Relaxed structures from a DFT study of Ga on Al's site near the interface of Al2O3 on Al0.25Ga0.75N(0001)

They can include metastable forms and reference structures, such as a clean host or a free molecule. Learned potentials proposed many of the starting structures, and made any amorphous part.

A periodic cell (Al70Ga57H4N75O79), relaxed in HSE06:
285
Lattice="11.4785 0 0 -0.4415 11.47 0 -0.3357 -0.4538 23.5157" pbc="T T T"
N 3.484 0.894 0.021
N 5.571 3.183 0.058
N 2.525 4.006 0.123
N 10.947 4.802 0.123
N 7.84 5.502 0.109
N 0.799 10.101 0.073
N 0.35 1.69 0.208
N 8.716 2.4 0.164
N 4.702 6.298 0.213
N 6.91 8.605 0.197
N 6.527 0.17 0.329
N 1.729 7.09 0.29
N 10.042 7.853 0.338
N 3.938 9.338 0.26
N 9.108 10.927 0.335
Al 5.166 1.465 0.736
Ga 2.177 2.187 0.728
Ga 7.339 3.711 0.703
Ga 10.469 3.012 0.756
Ga 4.316 4.469 0.773
Ga 1.22 5.262 0.812
Ga 9.581 6.013 0.824
Ga 6.522 6.781 0.791
Ga 2.56 10.634 0.766
Ga 10.95 11.347 0.813
Al 8.275 0.721 0.891
Al 3.479 7.583 0.856
Ga 0.355 8.364 0.864
Ga 8.66 9.099 0.904
Al 5.654 9.845 0.871
N 5.162 1.4 2.681
N 2.145 2.176 2.705
N 10.507 2.977 2.711
N 7.39 3.732 2.698
N 4.307 4.497 2.733
N 6.514 6.806 2.743
N 3.39 7.568 2.742
N 2.543 10.676 2.728
N 8.233 0.688 2.769
N 1.232 5.309 2.764
N 9.606 6.021 2.773
N 0.387 8.315 2.803
N 8.717 9.096 2.821
N 5.65 9.897 2.756
N 10.94 11.377 2.757
Al 6.493 0.19 3.345
Al 3.434 0.938 3.342
Ga 5.629 3.2 3.325
Ga 2.542 3.982 3.349
Ga 0.357 1.705 3.357
Ga 8.728 2.481 3.359
Ga 10.944 4.752 3.386
Ga 7.824 5.509 3.362
Ga 4.744 6.29 3.358
Al 1.675 7.051 3.381
Ga 10.062 7.815 3.389
Ga 6.945 8.586 3.411
Ga 3.859 9.374 3.354
Ga 0.802 10.124 3.403
Ga 9.156 10.895 3.397
N 6.515 0.185 5.245
N 3.398 0.903 5.259
N 0.307 1.728 5.316
N 8.777 2.482 5.318
N 5.639 3.22 5.283
N 2.538 3.982 5.301
N 10.922 4.712 5.345
N 7.806 5.55 5.315
N 4.789 6.321 5.315
N 1.659 7.041 5.279
N 10.03 7.844 5.339
N 3.833 9.393 5.304
N 0.819 10.134 5.348
N 9.167 10.844 5.35
N 6.983 8.568 5.361
Ga 8.28 0.686 5.927
Ga 5.17 1.435 5.903
Ga 2.091 2.198 5.947
Al 10.499 2.963 5.949
Ga 7.409 3.739 5.919
Ga 4.314 4.512 5.893
Ga 9.599 6.032 5.924
Al 6.525 6.812 5.912
Ga 3.424 7.588 5.918
Ga 0.343 8.333 5.94
Al 8.729 9.091 5.934
Ga 5.626 9.874 5.916
Al 2.546 10.638 5.927
Ga 11.384 -0.075 5.965
Ga 1.218 5.259 5.953
N 4.267 4.502 7.833
N 6.53 6.813 7.8
N 8.75 9.105 7.83
N 2.564 10.613 7.827
N -0.06 -0.045 7.922
N 8.282 0.711 7.886
N 5.157 1.451 7.854
N 2.055 2.233 7.924
N 10.496 2.911 7.86
N 7.434 3.707 7.871
N 1.248 5.232 7.929
N 9.615 6.018 7.865
N 3.43 7.628 7.87
N 0.345 8.321 7.888
N 5.582 9.882 7.863
Ga 5.624 3.241 8.439
Ga 4.755 6.304 8.415
Ga 6.958 8.624 8.439
Ga 6.498 0.198 8.502
Ga 3.392 0.928 8.51
Al 0.327 1.695 8.544
Al 8.746 2.455 8.459
Al 2.57 3.976 8.48
Ga 10.904 4.724 8.505
Ga 7.838 5.529 8.468
Ga 1.677 7.059 8.508
Ga 10.055 7.799 8.506
Al 3.854 9.385 8.469
Ga 0.806 10.101 8.536
Ga 9.192 10.892 8.501
N 8.775 2.477 10.342
N 4.768 6.284 10.334
N 5.601 3.276 10.375
N 2.651 3.986 10.39
N 7.809 5.543 10.416
N 6.937 8.705 10.373
N 3.853 9.42 10.365
N 9.213 10.889 10.448
N 6.459 0.212 10.463
N 3.365 0.897 10.479
N 0.302 1.687 10.494
N 10.873 4.705 10.476
N 1.693 7.034 10.481
N 10.06 7.765 10.453
N 0.848 10.049 10.501
Ga 7.402 3.722 10.915
Ga 1.233 5.206 10.889
Ga 5.121 1.519 11.025
Al 10.456 2.938 11.041
Al 4.382 4.567 10.985
Ga 6.502 6.873 10.959
Ga 3.495 7.604 10.97
Ga 8.746 9.113 11
Al 5.592 9.914 10.987
Ga 8.28 0.695 11.055
Ga 2.082 2.236 11.065
Ga 0.338 8.26 11.144
Al 2.552 10.606 11.108
Ga -0.061 -0.179 11.182
Ga 9.536 6.016 11.171
H 8.319 0.724 12.594
O 7.333 3.369 12.746
O 4.738 4.766 12.749
O 1.156 4.994 12.718
O 6.605 7.355 12.723
O 5.331 9.914 12.727
O 4.737 2.024 12.843
O 3.883 7.486 12.771
O 9.073 8.963 12.821
O 10.404 2.981 12.866
O 2.589 10.787 12.903
O 1.876 2.432 12.987
O 9.004 6.117 13.005
O 0.237 7.877 13.046
O -0.241 10.729 12.988
Al 5.691 3.385 13.624
Al 8.163 7.651 13.557
Al 8.755 2.851 13.746
Al 0.509 3.568 13.664
Al 5.327 8.301 13.693
Al 3.999 6.046 13.794
Al 0.837 6.374 13.784
Al 4.162 10.741 13.833
Al 10.579 9.195 13.944
Al 3.325 2.162 13.98
Al 1.141 11.152 14.186
O 8.697 1.281 14.62
O -0.366 5.354 14.591
O 2.414 6.174 14.642
O 5.553 0.401 14.813
O 4.152 3.528 14.84
Al 9.332 5.707 14.792
O 6.972 8.566 14.752
O 5.108 6.786 14.912
O 4.248 9.311 14.865
O 3.111 0.681 14.983
O 9.023 3.958 15.044
O 9.597 7.603 14.985
O 0.448 0.8 15.064
O 6.697 2.911 15.078
O 0.749 9.648 15.121
O 9.483 10.197 15.113
Al 10.175 0.449 15.256
Al 7.052 1.086 15.432
O 0.845 3.354 15.396
O 7.524 5.855 15.532
Al 8.014 9.545 15.837
Al 6.515 7.243 16.006
Al 7.502 4.139 16.178
Al 4.523 0.753 16.349
Al -0.116 4.743 16.323
Al 2.36 6.351 16.413
O 7.279 11.013 16.405
Al 0.553 1.933 16.554
Al 4.351 3.858 16.582
Al 4.032 9.032 16.553
O 2.518 8.102 16.726
O 10.316 1.286 16.776
O 9.75 5.691 16.811
Al 0.99 9.107 16.77
O 0.743 6.147 16.855
Al 9.647 7.472 16.905
O 6.158 1.336 17.03
O 7.99 8.176 16.976
O 3.817 2.261 17.123
O 5.927 4.414 17.223
O 5.312 7.951 17.222
O 3.265 5.112 17.282
O 10.807 8.778 17.298
O 3.953 10.662 17.296
O -0.202 3.415 17.549
O 8.496 3.7 17.658
Al 7.168 0.289 17.926
Al 9.616 2.384 17.949
O 1.515 1.33 17.995
O 1.56 9.805 18.361
Al 9.079 5.245 18.548
O 8.492 1.103 18.648
Al 3.253 2.234 18.797
O 9.726 7.115 18.853
Al 5.058 7.59 18.943
Al 5.872 4.549 19.044
Al 10.277 9.211 18.971
Al 1.519 -0.083 19.099
O 5.898 10.716 19.087
O 2.101 3.595 19.21
Al 2.914 5.226 19.238
O 8.682 10.017 19.229
Al 4.079 10.574 19.212
O -0.635 10.925 19.179
Al 0.273 3.368 19.334
O 4.634 5.927 19.294
O 3.732 8.737 19.264
O 1.673 6.57 19.351
O 3.391 0.528 19.471
O 10.563 2.059 19.473
O 4.775 3.187 19.516
O 10.641 4.846 19.493
O 7.513 5.131 19.537
Al 1.934 8.371 19.528
Al 9.847 0.394 19.567
Al -0.193 6.576 19.692
Al 7.1 9.617 19.733
O 6.47 8.034 19.82
O 0.107 8.431 19.96
O 1.577 -0.339 21.02
O 6.702 2.003 21.234
O 0.546 3.527 21.218
O 3.015 5.054 21.173
O 3.973 10.534 21.193
O 9.287 0.526 21.293
O 2.036 8.593 21.348
O 3.399 2.207 21.434
Al 5.208 2.851 21.407
O 5.723 4.664 21.413
Al 3.174 0.38 21.55
O 8.979 3.707 21.465
O 10.803 6.285 21.459
O 7.216 9.7 21.505
Ga 7.59 5.04 21.562
O 8.022 6.919 21.61
O 4.806 7.564 21.609
O 10.026 9.212 21.639
Al 0.468 9.529 21.634
Al 10.599 4.461 21.719
Al 8.321 2.021 21.779
Al 2.234 3.561 21.753
Al 6.605 8.017 21.763
Al 4.436 5.822 21.859
Al 3.656 8.929 21.908
Al 9.638 7.476 22.026
Al 8.738 10.397 22.03
H 0.008 1.214 22.705
H 6.221 -0.304 22.821
H 1.362 6.66 22.787

A periodic cell (Al70Ga57H4N75O79, charge +2), relaxed in HSE06:
285
Lattice="11.4785 0 0 -0.4415 11.47 0 -0.3357 -0.4538 23.5157" pbc="T T T"
N 3.501 0.901 0.026
N 2.54 4.001 0.123
N 10.945 4.792 0.106
N 7.842 5.499 0.129
N 0.799 10.101 0.065
N 0.364 1.684 0.206
N 8.721 2.395 0.194
N 4.702 6.295 0.224
N 6.915 8.592 0.199
N 6.533 0.152 0.349
N 1.732 7.086 0.281
N 10.044 7.853 0.328
N 3.944 9.34 0.251
N 9.11 10.925 0.335
N 5.614 3.171 0.514
Ga 2.183 2.179 0.741
Al 5.155 1.36 0.827
Ga 10.494 3.004 0.759
Ga 7.442 3.733 0.777
Ga 4.267 4.522 0.825
Ga 1.211 5.263 0.8
Ga 9.599 6.02 0.82
Ga 6.528 6.782 0.803
Ga 2.555 10.622 0.76
Ga 10.953 11.34 0.813
Al 8.283 0.704 0.911
Al 3.474 7.594 0.854
Ga 0.356 8.362 0.856
Ga 8.667 9.095 0.904
Al 5.66 9.822 0.877
N 5.165 1.375 2.744
N 2.151 2.17 2.71
N 10.515 2.97 2.713
N 3.394 7.564 2.739
N 2.546 10.671 2.722
N 8.239 0.679 2.784
N 7.401 3.727 2.768
N 4.31 4.491 2.785
N 1.234 5.302 2.753
N 9.612 6.017 2.771
N 6.518 6.8 2.755
N 0.391 8.309 2.794
N 8.722 9.089 2.82
N 5.655 9.887 2.761
N 10.945 11.371 2.754
Al 6.514 0.161 3.376
Al 3.417 0.92 3.37
Ga 0.361 1.692 3.366
Ga 8.758 2.453 3.385
Ga 5.63 3.181 3.367
Ga 2.518 3.972 3.367
Ga 10.946 4.748 3.392
Ga 7.84 5.53 3.385
Ga 4.748 6.309 3.378
Al 1.676 7.046 3.38
Ga 10.071 7.813 3.392
Ga 6.955 8.586 3.42
Ga 3.86 9.371 3.361
Ga 0.804 10.114 3.404
Ga 9.169 10.881 3.406
N 6.521 0.175 5.264
N 3.399 0.896 5.274
N 0.311 1.722 5.317
N 8.782 2.475 5.333
N 5.643 3.213 5.308
N 2.542 3.977 5.308
N 10.927 4.707 5.345
N 7.812 5.543 5.329
N 4.792 6.314 5.323
N 1.662 7.035 5.274
N 10.034 7.838 5.337
N 3.836 9.387 5.305
N 0.823 10.127 5.345
N 6.988 8.563 5.364
N 9.173 10.838 5.353
Ga 8.289 0.672 5.941
Ga 5.171 1.421 5.921
Ga 7.417 3.733 5.938
Ga 4.315 4.508 5.91
Ga 9.613 6.03 5.934
Al 6.529 6.811 5.922
Ga 3.419 7.585 5.925
Ga 0.347 8.329 5.943
Al 8.736 9.085 5.941
Ga 5.627 9.861 5.928
Al 2.546 10.627 5.938
Ga 11.39 -0.082 5.971
Ga 2.091 2.19 5.962
Al 10.511 2.96 5.96
Ga 1.22 5.26 5.962
N 4.27 4.497 7.839
N 6.534 6.806 7.802
N 8.754 9.099 7.833
N 2.566 10.606 7.83
N -0.057 -0.051 7.923
N 8.287 0.704 7.892
N 5.161 1.444 7.862
N 2.058 2.228 7.927
N 10.501 2.906 7.864
N 7.441 3.701 7.88
N 1.252 5.227 7.927
N 9.62 6.013 7.868
N 3.432 7.622 7.868
N 0.35 8.315 7.885
N 5.587 9.875 7.868
Ga 5.627 3.236 8.446
Ga 4.757 6.302 8.421
Ga 6.964 8.618 8.447
Ga 6.502 0.19 8.505
Ga 3.393 0.919 8.517
Al 8.754 2.449 8.464
Al 2.571 3.971 8.487
Ga 10.91 4.721 8.512
Ga 7.844 5.527 8.476
Ga 1.679 7.055 8.513
Ga 10.062 7.797 8.511
Al 3.855 9.378 8.473
Ga 0.809 10.093 8.541
Ga 9.2 10.885 8.503
Al 0.332 1.688 8.551
N 8.78 2.465 10.348
N 4.77 6.282 10.332
N 5.607 3.271 10.373
N 2.654 3.98 10.391
N 7.815 5.54 10.416
N 6.941 8.698 10.375
N 3.855 9.413 10.362
N 6.465 0.206 10.465
N 3.368 0.892 10.477
N 0.306 1.68 10.494
N 10.879 4.701 10.475
N 1.695 7.03 10.479
N 10.065 7.763 10.451
N 0.848 10.044 10.499
N 9.217 10.884 10.451
Ga 7.408 3.72 10.91
Ga 1.239 5.202 10.892
Ga 8.283 0.686 11.042
Ga 5.123 1.514 11.021
Al 10.466 2.934 11.04
Al 4.386 4.564 10.981
Ga 6.503 6.864 10.963
Ga 3.495 7.598 10.974
Ga 8.748 9.104 11.005
Al 5.592 9.903 10.987
Ga 2.086 2.23 11.063
Ga 0.343 8.258 11.147
Al 2.552 10.598 11.102
Ga -0.054 -0.184 11.189
Ga 9.544 6.015 11.169
H 8.321 0.679 12.596
O 7.348 3.365 12.735
O 4.758 4.771 12.736
O 1.168 4.994 12.719
O 6.599 7.351 12.723
O 5.326 9.907 12.722
O 4.747 2.02 12.832
O 3.878 7.477 12.772
O 9.07 8.958 12.822
O 10.415 2.984 12.861
O 2.582 10.774 12.891
O 1.877 2.426 12.983
O 9.014 6.123 12.996
O 0.244 7.879 13.041
O -0.247 10.727 12.992
Al 5.7 3.387 13.601
Al 8.153 7.648 13.556
Al 8.771 2.863 13.733
Al 0.521 3.566 13.657
Al 5.319 8.298 13.689
Al 4.003 6.036 13.793
Al 0.852 6.381 13.777
Al 4.153 10.737 13.819
Al 10.575 9.183 13.948
Al 3.332 2.154 13.96
Al 1.141 11.142 14.179
O 8.702 1.278 14.582
O -0.35 5.375 14.598
O 2.419 6.173 14.65
O 6.968 8.572 14.748
O 5.566 0.392 14.79
O 4.15 3.54 14.799
Al 9.354 5.723 14.77
O 5.108 6.784 14.913
O 4.237 9.311 14.857
O 3.123 0.662 14.955
O 9.048 3.967 15.034
O 9.618 7.614 14.982
O 0.446 0.793 15.069
O 6.71 2.914 15.057
O 0.75 9.646 15.126
O 9.482 10.193 15.113
Al 10.169 0.441 15.241
Al 7.057 1.092 15.408
O 0.831 3.354 15.395
O 7.554 5.881 15.483
Al 8.009 9.549 15.832
Al 6.517 7.244 15.991
Al 7.527 4.161 16.124
Al 4.535 0.736 16.306
Al -0.119 4.747 16.322
Al 2.355 6.352 16.415
O 7.288 11.028 16.396
Al 0.517 1.936 16.527
Al 4.347 3.865 16.529
Al 4.026 9.03 16.54
O 2.512 8.102 16.746
O 10.287 1.291 16.765
O 9.752 5.701 16.819
Al 0.987 9.117 16.776
O 0.75 6.126 16.893
Al 9.651 7.484 16.891
O 6.147 1.343 17.01
O 3.795 2.256 17.03
O 7.993 8.179 16.973
O 5.929 4.484 17.104
O 5.314 7.963 17.215
O 3.266 5.099 17.279
O 10.808 8.783 17.315
O 3.942 10.667 17.288
O -0.214 3.413 17.552
O 8.475 3.716 17.646
Al 7.159 0.296 17.907
Al 9.594 2.393 17.945
O 1.505 1.315 17.978
O 1.563 9.818 18.375
Al 9.078 5.261 18.536
Al 3.088 2.173 18.617
O 8.46 1.127 18.665
Al 5.889 4.637 18.877
O 9.722 7.115 18.869
Al 5.057 7.616 18.932
Al 10.26 9.206 18.984
Al 1.496 -0.095 19.125
O 5.885 10.739 19.084
O 2.097 3.574 19.2
Al 2.919 5.221 19.205
O 8.666 10.033 19.237
Al 4.064 10.587 19.189
O -0.651 10.926 19.212
O 4.818 3.245 19.323
Al 0.255 3.369 19.334
O 4.647 5.943 19.271
O 3.732 8.749 19.276
O 1.677 6.564 19.361
O 3.387 0.575 19.472
O 10.552 2.055 19.47
O 10.621 4.835 19.52
O 7.487 5.143 19.52
Al 1.935 8.369 19.526
Al 9.819 0.399 19.57
Al -0.191 6.577 19.694
Al 7.082 9.637 19.738
O 6.465 8.046 19.824
O 0.108 8.435 19.966
O 1.596 -0.316 21.033
Al 5.18 2.893 21.011
O 3.031 5.042 21.145
O 0.559 3.517 21.22
O 3.98 10.547 21.183
O 9.233 0.537 21.299
O 2.038 8.603 21.347
O 6.594 2.005 21.408
Al 3.213 0.398 21.544
O 3.524 2.255 21.478
O 8.939 3.691 21.464
O 5.69 4.601 21.473
Ga 7.561 5.027 21.546
O 10.801 6.281 21.461
O 7.2 9.699 21.515
O 8.006 6.892 21.616
O 4.805 7.547 21.618
O 10.013 9.212 21.633
Al 0.469 9.534 21.626
Al 2.255 3.565 21.745
Al 10.587 4.453 21.689
Al 8.283 2.018 21.812
Al 6.601 8.011 21.757
Al 4.431 5.811 21.862
Al 3.662 8.933 21.89
Al 9.63 7.471 22.013
Al 8.726 10.396 22.028
H 0.027 1.211 22.702
H 6.207 -0.307 22.84
H 1.362 6.663 22.777

A periodic cell (Al70Ga57H4N75O79, charge -1, net moment 1 μB), relaxed in HSE06:
285
Lattice="11.4785 0 0 -0.4415 11.47 0 -0.3357 -0.4538 23.5157" pbc="T T T"
N 3.487 0.892 0.012
N 5.571 3.183 0.042
N 2.525 4.006 0.118
N 10.948 4.803 0.12
N 7.84 5.502 0.101
N 0.799 10.101 0.065
N 0.351 1.69 0.201
N 8.715 2.399 0.156
N 4.701 6.298 0.205
N 6.909 8.605 0.191
N 6.527 0.17 0.324
N 1.731 7.09 0.284
N 10.043 7.855 0.332
N 3.94 9.338 0.256
N 9.108 10.928 0.331
Al 5.166 1.465 0.732
Ga 2.177 2.185 0.727
Ga 7.339 3.712 0.701
Ga 10.469 3.011 0.755
Ga 4.316 4.469 0.771
Ga 1.22 5.263 0.812
Ga 9.581 6.014 0.824
Ga 6.522 6.781 0.79
Ga 2.56 10.634 0.765
Ga 10.952 11.348 0.812
Al 8.275 0.721 0.889
Al 3.479 7.583 0.854
Ga 0.356 8.364 0.862
Ga 8.66 9.099 0.903
Al 5.655 9.846 0.87
N 5.162 1.4 2.675
N 2.147 2.176 2.702
N 10.507 2.977 2.707
N 7.389 3.732 2.693
N 4.308 4.497 2.728
N 6.513 6.807 2.74
N 3.39 7.568 2.738
N 2.544 10.677 2.724
N 8.232 0.688 2.765
N 1.232 5.311 2.762
N 9.605 6.022 2.772
N 0.388 8.316 2.801
N 8.717 9.097 2.819
N 5.651 9.898 2.753
N 10.94 11.378 2.754
Al 6.493 0.19 3.344
Al 3.435 0.938 3.341
Ga 5.629 3.2 3.326
Ga 2.542 3.982 3.35
Ga 0.358 1.705 3.359
Ga 8.728 2.482 3.359
Ga 10.943 4.752 3.387
Ga 7.823 5.51 3.363
Ga 4.743 6.289 3.359
Al 1.675 7.052 3.381
Ga 10.062 7.815 3.391
Ga 6.945 8.586 3.412
Ga 3.859 9.374 3.354
Ga 0.802 10.125 3.404
Ga 9.156 10.896 3.399
N 6.516 0.184 5.245
N 3.4 0.902 5.258
N 0.307 1.728 5.317
N 8.778 2.481 5.318
N 5.639 3.219 5.284
N 2.54 3.982 5.301
N 10.922 4.711 5.346
N 7.805 5.551 5.317
N 4.79 6.321 5.316
N 1.66 7.041 5.279
N 10.03 7.845 5.341
N 3.834 9.393 5.305
N 0.821 10.134 5.349
N 6.984 8.568 5.362
N 9.167 10.843 5.351
Ga 8.281 0.686 5.929
Ga 5.171 1.435 5.905
Ga 2.091 2.199 5.948
Ga 7.41 3.739 5.921
Ga 4.315 4.512 5.895
Ga 9.6 6.031 5.926
Al 6.525 6.812 5.915
Ga 3.424 7.588 5.921
Ga 0.344 8.334 5.942
Al 8.729 9.091 5.937
Ga 5.627 9.874 5.918
Al 2.547 10.638 5.928
Ga 11.383 -0.074 5.967
Al 10.499 2.963 5.95
Ga 1.219 5.259 5.954
N 4.267 4.502 7.838
N 6.53 6.814 7.803
N 8.75 9.106 7.834
N 2.565 10.613 7.829
N -0.06 -0.044 7.926
N 8.281 0.712 7.89
N 5.157 1.452 7.858
N 2.055 2.234 7.929
N 10.495 2.91 7.862
N 7.435 3.707 7.876
N 1.25 5.232 7.932
N 9.616 6.018 7.869
N 3.43 7.63 7.875
N 0.345 8.322 7.892
N 5.582 9.883 7.868
Ga 5.624 3.242 8.441
Ga 4.755 6.305 8.417
Ga 6.958 8.625 8.441
Ga 6.498 0.199 8.505
Ga 3.392 0.928 8.512
Al 0.327 1.697 8.545
Al 8.746 2.455 8.461
Al 2.569 3.976 8.482
Ga 10.906 4.723 8.507
Ga 7.839 5.53 8.47
Ga 1.677 7.059 8.511
Ga 10.055 7.799 8.508
Al 3.854 9.385 8.471
Ga 0.807 10.101 8.539
Ga 9.192 10.893 8.503
N 8.775 2.477 10.345
N 4.768 6.285 10.34
N 5.602 3.275 10.381
N 2.654 3.985 10.396
N 7.809 5.543 10.422
N 6.936 8.705 10.378
N 3.853 9.421 10.37
N 6.461 0.212 10.47
N 3.367 0.895 10.485
N 0.301 1.688 10.498
N 10.873 4.703 10.482
N 1.692 7.033 10.489
N 10.059 7.766 10.459
N 0.85 10.049 10.507
N 9.214 10.889 10.453
Ga 7.403 3.723 10.916
Ga 1.232 5.203 10.89
Ga 5.122 1.518 11.027
Al 10.456 2.938 11.041
Al 4.383 4.568 10.986
Ga 6.503 6.873 10.96
Ga 3.493 7.603 10.972
Ga 8.746 9.113 11.001
Al 5.592 9.915 10.989
Ga 8.282 0.695 11.055
Ga 2.083 2.234 11.063
Ga 0.339 8.26 11.147
Al 2.552 10.606 11.111
Ga -0.059 -0.178 11.183
Ga 9.537 6.015 11.174
H 8.321 0.735 12.596
O 1.155 4.989 12.723
O 6.601 7.354 12.727
O 5.333 9.912 12.731
O 7.334 3.371 12.752
O 4.739 4.766 12.754
O 3.882 7.487 12.776
O 9.069 8.965 12.827
O 4.74 2.024 12.851
O 10.405 2.976 12.871
O 2.59 10.787 12.909
O 1.877 2.427 12.992
O 8.998 6.117 13.013
O -0.243 10.728 12.995
O 0.233 7.878 13.057
Al 5.691 3.386 13.625
Al 8.159 7.652 13.557
Al 8.757 2.851 13.744
Al 0.514 3.558 13.661
Al 5.325 8.298 13.693
Al 3.996 6.045 13.796
Al 0.833 6.372 13.783
Al 4.164 10.739 13.833
Al 10.578 9.196 13.943
Al 3.327 2.163 13.982
Al 1.142 11.154 14.185
O 8.695 1.283 14.625
O -0.37 5.361 14.598
O 2.411 6.173 14.645
O 5.552 0.398 14.816
O 4.15 3.53 14.844
Al 9.328 5.708 14.795
O 6.969 8.566 14.756
O 5.105 6.784 14.916
O 4.247 9.31 14.867
O 3.11 0.685 14.99
O 9.019 3.958 15.046
O 9.591 7.606 14.992
O 0.448 0.804 15.062
O 6.691 2.91 15.083
O 0.753 9.655 15.126
O 9.483 10.198 15.116
Al 10.175 0.449 15.253
Al 7.05 1.087 15.433
O 0.844 3.355 15.396
O 7.52 5.853 15.54
Al 8.014 9.543 15.838
Al 6.512 7.243 16.008
Al 7.498 4.137 16.181
Al 4.52 0.752 16.35
Al -0.119 4.743 16.323
Al 2.357 6.35 16.413
O 7.277 11.011 16.404
Al 0.553 1.932 16.552
Al 4.351 3.858 16.584
Al 4.03 9.03 16.555
O 2.515 8.101 16.726
O 10.316 1.283 16.775
O 9.747 5.693 16.814
Al 0.989 9.11 16.771
O 0.743 6.141 16.864
Al 9.645 7.474 16.907
O 6.157 1.334 17.032
O 7.988 8.177 16.98
O 3.817 2.261 17.125
O 5.926 4.411 17.228
O 5.311 7.951 17.222
O 3.266 5.112 17.28
O 10.807 8.779 17.297
O 3.953 10.662 17.295
O -0.205 3.412 17.545
O 8.497 3.697 17.657
Al 7.168 0.287 17.926
Al 9.617 2.383 17.947
O 1.512 1.326 17.99
O 1.562 9.806 18.359
Al 9.078 5.245 18.546
O 8.493 1.103 18.644
Al 3.258 2.236 18.803
O 9.726 7.122 18.853
Al 5.058 7.59 18.944
Al 10.275 9.207 18.973
Al 1.518 -0.083 19.097
Al 5.872 4.549 19.052
O 5.898 10.715 19.084
O 2.098 3.596 19.199
Al 2.914 5.225 19.236
O 8.68 10.018 19.216
Al 4.078 10.574 19.211
O -0.635 10.921 19.176
Al 0.272 3.37 19.33
O 4.633 5.928 19.289
O 1.676 6.571 19.349
O 3.732 8.737 19.255
O 3.392 0.528 19.464
O 10.565 2.057 19.469
O 4.772 3.187 19.514
O 10.643 4.85 19.479
O 7.515 5.136 19.53
Al 1.936 8.372 19.526
Al 9.847 0.392 19.563
Al -0.192 6.576 19.688
Al 7.102 9.617 19.73
O 6.472 8.034 19.814
O 0.111 8.43 19.955
O 1.578 -0.34 21.013
O 6.705 2.006 21.221
O 0.546 3.532 21.209
O 3.016 5.052 21.166
O 3.973 10.533 21.185
O 9.286 0.524 21.285
O 2.039 8.595 21.343
O 3.394 2.206 21.423
Al 5.209 2.849 21.414
O 5.724 4.665 21.397
Al 3.174 0.379 21.549
O 8.983 3.704 21.455
O 10.803 6.284 21.452
O 7.217 9.701 21.498
Ga 7.594 5.042 21.564
O 8.024 6.923 21.601
O 4.805 7.564 21.598
O 10.025 9.213 21.626
Al 0.469 9.53 21.633
Al 10.599 4.461 21.725
Al 8.322 2.021 21.776
Al 2.233 3.561 21.753
Al 6.606 8.017 21.763
Al 4.437 5.822 21.855
Al 3.658 8.93 21.908
Al 9.64 7.477 22.023
Al 8.739 10.398 22.029
H 0.008 1.214 22.697
H 6.223 -0.305 22.816
H 1.364 6.66 22.78
